{"formula": "indium zinc oxide (amorphous, 2 In per 1 Zn)", "case": "O atom (neighbours Zn at 2.02 Å (which has 4 O), In at 2.20 Å (6 O), In at 2.20 Å (5 O), In at 2.34 Å (6 O)), defect-free, quenched sample 6, 1 eV broadening, energy scale calibrated to ZnO's measured peak", "xc": "r2SCAN with half a core hole", "remark": "not checked against measurements; a learned potential made the glass", "peak absorption cross section at the oxygen K edge (1st peak out of 3) [Mb]": 1.10, "O K-edge XANES peak height (absolute cross section, 2nd of 3 peaks) [Mb]": 1.06, "O K-edge XAS peak height (absolute cross section, 3rd of 3 peaks) [Mb]": 0.96}
{"formula": "amorphous In-Zn oxide (In:Zn = 1:2)", "case": "O atom (neighbours Zn at 1.93 Å (which has 4 O), Zn at 1.96 Å (4 O), In at 2.16 Å (6 O), Zn at 2.28 Å (5 O); 3.98 Å from the defect) at an O vacancy (charge 0; the missing O was bonded to 1 In and 3 Zn; nearest metals Zn at 1.5 Å, Zn at 1.7 Å, Zn at 1.8 Å, In at 2.8 Å and In at 2.9 Å), 1 eV broadening, energy scale calibrated to ZnO's measured peak", "xc": "r2SCAN with half a core hole", "remark": "not checked against measurements; a learned potential made the glass", "peak absorption cross section at the oxygen K edge (1st peak out of 2) [Mb]": 1.09, "O K-edge XANES peak height (absolute cross section, 2nd of 2 peaks) [Mb]": 0.88}
{"formula": "amorphous In-Ga-Zn-O (In:Ga:Zn = 1:4:1)", "case": "O atom (neighbours Ga at 1.86 Å (which has 4 O), Ga at 1.88 Å (4 O), Ga at 1.92 Å (4 O)), defect-free, quenched sample 2, 1 eV broadening, energy scale calibrated to ZnO's measured peak", "xc": "r2SCAN with a full core hole", "remark": "not checked against measurements; a learned potential made the glass", "peak absorption cross section at the oxygen K edge (1st peak out of 3) [Mb]": 1.18, "O K-edge XANES peak height (absolute cross section, 2nd of 3 peaks) [Mb]": 1.03, "O K-edge XAS peak height (absolute cross section, 3rd of 3 peaks) [Mb]": 0.51}
{"formula": "indium zinc oxide (amorphous, 1 In per 1 Zn)", "case": "O atom (neighbours In at 2.05 Å (which has 4 O), In at 2.06 Å (5 O), In at 2.15 Å (6 O); 3.3 Å from the defect) at an O vacancy (charge +2; the missing O was bonded to 4 In; nearest metals In at 2.3 Å, In at 2.5 Å, In at 2.7 Å, In at 2.8 Å and Zn at 3.1 Å), 1 eV broadening, energy scale calibrated to ZnO's measured peak", "xc": "LAK with a full core hole on r2SCAN geometries", "remark": "not checked against measurements; a learned potential made the glass; includes a lasting rearrangement of the glass", "peak absorption cross section at the oxygen K edge (1st peak out of 4) [Mb]": 0.83, "O K-edge XANES peak height (absolute cross section, 2nd of 4 peaks) [Mb]": 0.64, "O K-edge XAS peak height (absolute cross section, 3rd of 4 peaks) [Mb]": 0.69, "peak absorption cross section σ_peak at the oxygen K edge (4th peak out of 4) [Mb]": 0.36}
{"formula": "gallium zinc oxide (amorphous, 2 Ga per 1 Zn)", "case": "O atom (neighbours Ga at 1.88 Å (which has 4 O), Zn at 2.01 Å (4 O), Zn at 2.03 Å (4 O), Zn at 2.03 Å (4 O)), defect-free, quenched sample 4, 1 eV broadening, energy scale calibrated to ZnO's measured peak", "xc": "LAK with a full core hole on r2SCAN geometries", "remark": "not checked against measurements; a learned potential made the glass", "peak absorption cross section at the oxygen K edge (1st peak out of 3) [Mb]": 1.65, "O K-edge XANES peak height (absolute cross section, 2nd of 3 peaks) [Mb]": 0.71, "O K-edge XAS peak height (absolute cross section, 3rd of 3 peaks) [Mb]": 0.36}
{"formula": "amorphous In-Ga-Zn-O (In:Ga:Zn = 2:3:1)", "case": "O atom (neighbours Ga at 1.87 Å (which has 4 O), Zn at 1.93 Å (4 O), Zn at 2.00 Å (5 O), In at 2.38 Å (5 O)), defect-free, quenched sample 4, 1 eV broadening, energy scale calibrated to ZnO's measured peak", "xc": "LAK with a full core hole on r2SCAN geometries", "remark": "not checked against measurements; a learned potential made the glass", "peak absorption cross section at the oxygen K edge (1st peak out of 3) [Mb]": 1.21, "O K-edge XANES peak height (absolute cross section, 2nd of 3 peaks) [Mb]": 0.40, "O K-edge XAS peak height (absolute cross section, 3rd of 3 peaks) [Mb]": 0.42}
{"formula": "low-density a-InGaZnO₄ (ρ = 5.24 g/cm³)", "case": "O atom (neighbours Ga at 1.86 Å (which has 4 O), In at 2.19 Å (5 O), In at 2.33 Å (5 O), In at 2.36 Å (5 O)), defect-free, quenched sample 5, 1 eV broadening, energy scale calibrated to ZnO's measured peak", "xc": "LAK with a full core hole on r2SCAN geometries", "remark": "not checked against measurements; a learned potential made the glass", "peak absorption cross section at the oxygen K edge (1st peak out of 3) [Mb]": 0.86, "O K-edge XANES peak height (absolute cross section, 2nd of 3 peaks) [Mb]": 0.86, "O K-edge XAS peak height (absolute cross section, 3rd of 3 peaks) [Mb]": 0.84}
{"formula": "amorphous In-Ga-Zn-O (In:Ga:Zn = 2:1:2)", "case": "O atom (neighbours Zn at 2.05 Å (which has 4 O), In at 2.08 Å (4 O), In at 2.10 Å (6 O), In at 2.17 Å (5 O); 2.25 Å from the defect) at an O vacancy (charge +2; the missing O was bonded to 1 In and 3 Zn; nearest metals Zn at 1.9 Å, Zn at 2.4 Å, Zn at 2.4 Å, In at 2.6 Å and Zn at 3.1 Å), 1 eV broadening, energy scale calibrated to ZnO's measured peak", "xc": "LAK with a full core hole on r2SCAN geometries", "remark": "not checked against measurements; a learned potential made the glass", "peak absorption cross section at the oxygen K edge (1st peak out of 3) [Mb]": 0.95, "O K-edge XANES peak height (absolute cross section, 2nd of 3 peaks) [Mb]": 0.65, "O K-edge XAS peak height (absolute cross section, 3rd of 3 peaks) [Mb]": 0.50}
{"formula": "gallium zinc oxide (amorphous, 1 Ga per 5 Zn)", "case": "O atom (neighbours Zn at 2.00 Å (which has 4 O), Zn at 2.01 Å (4 O), Zn at 2.03 Å (4 O), Zn at 2.07 Å (4 O)), defect-free, quenched sample 1, 1 eV broadening, energy scale calibrated to ZnO's measured peak", "xc": "r2SCAN with half a core hole", "remark": "not checked against measurements; a learned potential made the glass", "peak absorption cross section at the oxygen K edge (1st peak out of 2) [Mb]": 1.33, "O K-edge XANES peak height (absolute cross section, 2nd of 2 peaks) [Mb]": 0.97}
{"formula": "amorphous In-Ga-Zn-O (In:Ga:Zn = 3:2:1)", "case": "O atom (neighbours Ga at 1.89 Å (which has 4 O), In at 2.22 Å (6 O), Zn at 2.25 Å (5 O), In at 2.46 Å (6 O), In at 2.54 Å (4 O); 3.01 Å from the defect) at an O vacancy (charge 0; the missing O was bonded to 1 In, 1 Ga and 1 Zn; nearest metals In at 1.8 Å, Ga at 2.5 Å, Zn at 2.6 Å, Zn at 2.7 Å and In at 3.3 Å), 1 eV broadening, energy scale calibrated to ZnO's measured peak", "xc": "LAK with a full core hole on r2SCAN geometries", "remark": "not checked against measurements; a learned potential made the glass; it may ionize in a larger cell", "peak absorption cross section at the oxygen K edge (1st peak out of 4) [Mb]": 0.77, "O K-edge XANES peak height (absolute cross section, 2nd of 4 peaks) [Mb]": 0.85, "O K-edge XAS peak height (absolute cross section, 3rd of 4 peaks) [Mb]": 0.75, "peak absorption cross section σ_peak at the oxygen K edge (4th peak out of 4) [Mb]": 0.54}
{"formula": "gallium zinc oxide (amorphous, 1 Ga per 1 Zn)", "case": "O atom (neighbours Ga at 1.83 Å (which has 4 O), Ga at 1.93 Å (4 O), Ga at 1.97 Å (4 O); 2.11 Å from the defect) at an O vacancy (charge +2; the missing O was bonded to 2 Ga and 1 Zn; nearest metals Ga at 1.8 Å, Zn at 2.5 Å, Ga at 2.6 Å, Ga at 2.7 Å and Ga at 3.4 Å), 1 eV broadening, energy scale calibrated to ZnO's measured peak", "xc": "r2SCAN with a full core hole", "remark": "not checked against measurements; a learned potential made the glass; includes a lasting rearrangement of the glass", "peak absorption cross section at the oxygen K edge (1st peak out of 3) [Mb]": 1.23, "O K-edge XANES peak height (absolute cross section, 2nd of 3 peaks) [Mb]": 1.01, "O K-edge XAS peak height (absolute cross section, 3rd of 3 peaks) [Mb]": 0.39}
{"formula": "indium gallium oxide (amorphous, 2 In per 1 Ga)", "case": "O atom (of a hydroxyl; neighbours In at 2.09 Å (which has 5 O), In at 2.14 Å (6 O), In at 2.55 Å (6 O); H at 0.992 Å; 0.99 Å from the defect) at interstitial H (charge +1; as a hydroxyl; nearest metals In at 2.5 Å, In at 2.5 Å, In at 2.8 Å, In at 3.0 Å and In at 3.1 Å), 1 eV broadening, energy scale calibrated to ZnO's measured peak", "xc": "LAK with a full core hole on r2SCAN geometries", "remark": "not checked against measurements; a learned potential made the glass", "peak absorption cross section at the oxygen K edge (1st peak out of 3) [Mb]": 0.75, "O K-edge XANES peak height (absolute cross section, 2nd of 3 peaks) [Mb]": 1.35, "O K-edge XAS peak height (absolute cross section, 3rd of 3 peaks) [Mb]": 1.07}
{"formula": "amorphous In-Ga-Zn-O (In:Ga:Zn = 4:1:1)", "case": "O atom (neighbours Ga at 1.92 Å (which has 4 O), In at 2.13 Å (6 O), In at 2.30 Å (6 O), In at 2.34 Å (6 O)), defect-free, quenched sample 6, 1 eV broadening, energy scale calibrated to ZnO's measured peak", "xc": "r2SCAN with half a core hole", "remark": "not checked against measurements; a learned potential made the glass", "peak absorption cross section at the oxygen K edge (1st peak out of 2) [Mb]": 1.30, "O K-edge XANES peak height (absolute cross section, 2nd of 2 peaks) [Mb]": 1.09}
{"formula": "indium zinc oxide (amorphous, 1 In per 5 Zn)", "case": "O atom (neighbours Zn at 1.94 Å (which has 4 O), Zn at 1.96 Å (4 O), Zn at 1.96 Å (4 O), Zn at 2.03 Å (5 O)), defect-free, quenched sample 5, 1 eV broadening, energy scale calibrated to ZnO's measured peak", "xc": "LAK with a full core hole on r2SCAN geometries", "remark": "not checked against measurements; a learned potential made the glass", "peak absorption cross section at the oxygen K edge (1st peak out of 3) [Mb]": 1.13, "O K-edge XANES peak height (absolute cross section, 2nd of 3 peaks) [Mb]": 1.00, "O K-edge XAS peak height (absolute cross section, 3rd of 3 peaks) [Mb]": 0.46}
{"formula": "gallium zinc oxide (amorphous, 1 Ga per 2 Zn)", "case": "O atom (neighbours Ga at 1.85 Å (which has 4 O), Zn at 1.97 Å (4 O), Zn at 2.02 Å (4 O), Zn at 2.12 Å (5 O)), defect-free, quenched sample 6, 1 eV broadening, energy scale calibrated to ZnO's measured peak", "xc": "r2SCAN with half a core hole", "remark": "not checked against measurements; a learned potential made the glass", "peak absorption cross section at the oxygen K edge (1st peak out of 3) [Mb]": 1.09, "O K-edge XANES peak height (absolute cross section, 2nd of 3 peaks) [Mb]": 0.86, "O K-edge XAS peak height (absolute cross section, 3rd of 3 peaks) [Mb]": 0.94}
{"formula": "Ga₂O₃ in the amorphous state", "case": "O atom (neighbours Ga at 1.85 Å (which has 4 O), Ga at 1.87 Å (4 O), Ga at 1.93 Å (4 O)), defect-free, quenched sample 6, 1 eV broadening, energy scale calibrated to ZnO's measured peak", "xc": "r2SCAN with a full core hole", "remark": "not checked against measurements; a learned potential made the glass", "peak absorption cross section at the oxygen K edge (1st peak out of 3) [Mb]": 1.14, "O K-edge XANES peak height (absolute cross section, 2nd of 3 peaks) [Mb]": 1.41, "O K-edge XAS peak height (absolute cross section, 3rd of 3 peaks) [Mb]": 0.49}